α-quartz SiO2(0001) with 9.7 geminal silanols per nm², band of the bend of OH bonded to Si (mixed with the antisymmetric Si-O stretch of OH bonded to Si; motion of the slab's own bonds; the lower in wavenumber of 2 such; 5 modes per cell), lateral cell size 1.4 nm²
functional: r2SCAN+rVV10
remark: such values missed their lab check in r2SCAN+rVV10
lowest harmonic frequency in the band: 999 1/cm
harmonic frequency ω of the band's highest-frequency mode: 1016 1/cm